Ca2MgS3 [Cc] (on the lattice of Ca2MgSe3) was studied in DFT (r2SCAN), where its static dielectric constant equals 7.
Within AK13, CsCuCdS2 [Cmme] (on the lattice of CsCuCdSe2) is found to have a computed minimum direct band gap of 3.357 eV.